Computed values

| Crystal | Symmetry | System | Method | Remark | Result |
|---|---|---|---|---|---|
| intermediate in the aqueous cleavage of the Si-H bond of Si(OSiH3)3-H (a cluster model of silicon's native oxide) by water (helped by F⁻) | - | 3 further explicit waters, etchant at 1 mol/L, associative path; at this point: adduct | B3LYP-D4/C-PCM | - | Si-H bond distance (bond to the leaving group) 1.481 Å |
| gas-phase DEA pathway of TiCl₄(NH₃) with TiCl₄⁻ as the ionic fragment and NH₃ as the neutral fragment | - | - | B2GP-PLYP-D3(BJ)//ωB97X-D3(BJ) | not checked against measurements | thermodynamic energy threshold E_thr at 0 K -1.99 eV |
| the reaction SiH2F2* → SiHF2* + H* on Si-terminated Mo3Si(110) | - | - | rev-vdW-DF2 | not checked against measurements | ΔE_rxn (species adsorbed separately) 0.36 eV |
| reaction MoO(g) → Mo(g) + O(g) | - | - | r2SCAN-D4//ωB97X-D3(BJ) | not checked against measurements | 0 K bond dissociation energy 5.34 eV |
| molecularly adsorbed cyclohexa-1,3-diene on rhodium (111) | - | chd: 1,3-cyclohexadiene | RPBE//rev-vdW-DF2 | the same calculation in rev-vdW-DF2 missed its lab check | surface binding energy of the adsorbate, E_b (negative if bound) -0.70 eV; formation energy referenced to gas-phase CH₄ and H₂ 6.56 eV |
| cubic boron arsenide | F4̄3m, cubic | missing B atom, μ_tot(q = -1) = 2 μB, μ_tot(q = -2) = 1 μB | HSE06 | the spin is unsure; the carrier changes its orbital on the way; such barriers missed their lab check, and real ones can be far lower | Marcus-theory energy barrier to electron capture, initial charge -1 0.57 eV; Marcus barrier for hole capture in charge state -2 1.98 eV |
| surface reaction Si₃H₈* + Br* → SiH₃SiH₂SiH₂* + HBr* on the Si-terminated NbSi₂(101̄2) surface | - | - | rev-vdW-DF2 | this method missed its lab check; only an estimate, as no saddle converged | activation energy relative to the separately adsorbed reactants 1.54 eV |
| H interstitial in 1:3:6 (In:Ga:Zn) amorphous In-Ga-Zn oxide | - | independent structural model 4 with 154 atoms | HSE06 (relaxed in HSE06) | a learned potential made the glass; not checked against measurements; the RPA puts such levels lower in energy | position of the (+1/-1) defect level below the bottom of the conduction band (energetically most favourable site for each charge, hydride centres only at -1) -0.15 eV; +1/-1 transition level depth below the conduction band edge, from the global-minimum site of each charge state 0.19 eV |
| rocksalt MgO with 4 Mg replaced by Be in a supercell of 16 formula units | - | (001) thin film with -1% in-plane biaxial strain, single quasirandom configuration, P1 space group | DD-PBE0 on r2SCAN+rVV10 geometries | not checked against measurements | calculated band gap 8.00 eV |
| the gas-phase dissociative ionization e⁻ + AcOH → CH2C(O)OH + H⁺ + 2 e⁻ | - | parent molecule: acetic acid | r2SCAN-D4//ωB97X-D3(BJ) | - | thermodynamic energy threshold E_thr at 0 K 17.57 eV |
| reaction MoCp(CO)(NO)* → Mo(CO)(NO)* + (Cp)* on Mo(110) | - | - | harmonic transition-state theory on r2SCAN+rVV10//rev-vdW-DF2 | the same calculation in rev-vdW-DF2 missed its lab check on barriers; a much lower path may exist; an earlier saddle may be higher; no saddle, and the path may rise further | 200 °C forward rate constant, log10(k/s⁻¹) -8.9; 300 °C forward rate constant, log10(k/s⁻¹) -5.2; 400 °C forward rate constant, log10(k/s⁻¹) -2.6; 300 °C reverse rate constant per site at unit coverages, log10(k/s⁻¹) -3.3 |
| nitrogen incorporated in place of oxygen in an amorphous oxide of In, Ga and Zn in the atomic ratio 2:1:1 | - | O site originally coordinated by Ga (1.87 Å) and two In (2.10, 2.25 Å), E_F at the CBM, referenced to ½N₂ and ½O₂ | DD-PBE0 | a learned potential made the glass; not checked against measurements, and a related check on crystals missed; one site in one model | E_f (q = +1) 5.36 eV; E_f (q = -1) 3.47 eV |
| RuAl | Pm-3m | antiphase boundary on (110), with a shift of 1/2[1-11], after sliding sideways from the ideal structure | LDA on r2SCAN geometries | the same calculation in r2SCAN missed its lab check | planar fault energy 619 mJ/m² |
| H-terminated Si(001)-(2×1) apart from the reaction site, with one subsurface P atom directly below the reaction site | - | reaction SiH2Cl2(g) → SiH2Cl* + Cl* (dissociative adsorption) at the two atoms of one dimer (bare Si and bare Si), cell cross-section 2.36 nm² parallel to the surface | transition-state theory on r2SCAN+rVV10 | this method missed its lab check on barriers; a lower path may exist | log10 of the surface reaction rate constant in s⁻¹, starting from the adsorbed state, at 800 °C 10.8 |
| oxygen vacancy, amorphous InGaZnO₄, 3 K/ps cooling | - | averaged over samples | HSE06 (relaxed in HSE06) | a learned potential made the glass; not checked against measurements | minimax barrier for long-range diffusion starting at the lowest-energy site, charge state +2 1.61 eV |
| MoPt2-type WPt₂ | - | structure optimized with r2SCAN, axes chosen so that c > b > a | PBEsol + Boltzmann transport with a constant relaxation time | the same calculation in r2SCAN missed its lab check on Hall coefficients for a constant mean free path; so anisotropic that a polycrystal's value can lie far from the mean | ordinary low-field Hall coefficient R_H for B ∥ a at 295 K (negative for electrons) 4.88 ×10⁻¹⁰ m³/C; ordinary R_H (B ∥ b, B → 0, 295 K) 0.965 ×10⁻¹⁰ m³/C; normal Hall coefficient at 295 K in a weak magnetic field parallel to c (negative for n-type conduction) 1.82 ×10⁻¹⁰ m³/C; ordinary R_H at 295 K (low-field limit, directional average, negative if electron-like) 2.56 ×10⁻¹⁰ m³/C |
| B2 nickel monoaluminide | Pm3̄m, cubic | Mg replacing Al | r2SCAN | not checked against measurements | Ω_rel 3.2 Å³; biaxial strain coefficient of the formation energy, (001) plane, tensile strain positive -25 meV/%; slope of defect formation energy vs. axial tensile strain, uniaxial stress in the [100] direction -8 meV/% |
| gas-phase reaction AlMe2Cl → AlMe2 + Cl | - | - | PBE0-D3(BJ) | not checked against measurements | BDE_298 500.5 kJ mol⁻¹; reaction entropy change at 298 K, 1 bar 127 J/(mol K) |
| amorphous Ta₂O₅ with 4.7×10¹⁴ OH/cm² | - | reaction O-[C5H13O2Si]* + Ru(EtCp)2 → O-Ru(EtCp)* + [C5H13O2Si]EtCp (Ru(EtCp)2 = bis(ethylcyclopentadienyl)ruthenium) at a full inhibitor layer of trimethoxy(propyl)silane (bound by Si(nPr)(OMe)3 + H* → SiC5H13O2* + CH4O; 1.6 per nm²), supercell area 1.27 nm², p_gas = 10 Pa | transition-state theory on r2SCAN+rVV10 | not checked against measurements; a higher saddle may lie on the way; from a constrained structure, not a true saddle; one patch of a glass that a learned potential made; the products lie above the transition state; the slab has a lower form; with estimated vibrations | log₁₀ of the Arrhenius prefactor for the surface reaction starting from the adsorbed state, in s⁻¹, at 250 °C 12.9; log10 of the first-order rate constant for reaction of the adsorbed species, in s⁻¹, at 250 °C -29.5 |
| unimolecular gas-phase decomposition of Fe(PF₃) to Fe + PF₃ | - | - | CCSD(T)//ωB97X-D3(BJ) | not checked against measurements; a ground state's spin is unsure | 0 K bond dissociation energy -0.15 eV |
| 4H-SiC | P63mc | Cr on Si's site, 4H polytype, hexagonal (h) Si site, neutral, 2 unpaired electrons, 1e20 defects/cm³, averaged over directions | PBEsol (partly with r2SCAN force constants) + T-matrix and Boltzmann transport | the same calculation in r2SCAN missed its lab check; leaves out scattering by the defect's spin or reorientation; from a small supercell, whose images affect the defect strongly | relative decrease in lattice thermal conductivity κ_L at 300 K 45 %; additional thermal resistivity at 300 K 1.9 m K/kW |
| a 6-atom Co cluster on Ti(0001) | - | unreacted with the surface | r2SCAN+rVV10 | this method missed its lab check; a larger cell may hold a lower, longer shape; the slab's magnetism may be an artefact; the heaped form may be barely stable, or a saddle; its magnetic state differs between methods | energy of the heaped or upright form less the flat-lying form 0.59 eV |
| amorphous TiO2 with 4.1 OH per nm² | - | MoO2Cl2 adsorbed on a full inhibitor layer of acetic acid (bound by AcOH + OH* → C2H3O2* + H2O; 4.1 per nm²), less one molecule per cell,, 1.46 nm² cell, gas at 10 Pa | transition-state theory on rev-vdW-DF2//r2SCAN+rVV10 | not checked against measurements; one patch of a glass that a learned potential made; with estimated vibrations | log10(equilibrium coverage) of the molecularly adsorbed species at 400 °C, as a fraction of sites and with reactions neglected -8.1 |
| amorphous HfO₂ with 6.7×10¹⁴ OH/cm² | - | (cyclopentadienyl)tris(dimethylamido)hafnium adsorbed on a full inhibitor layer of aniline (bound by aniline + OH* → C6H6N* + H2O; 4.2 per nm²), supercell area 1.19 nm², p_gas = 10 Pa | transition-state theory on ωB97M-V//r2SCAN+rVV10 | not checked against measurements; one patch of a glass that a learned potential made; with estimated vibrations | log10(equilibrium coverage) of the molecularly adsorbed species at 250 °C, as a fraction of sites and with reactions neglected -8.0 |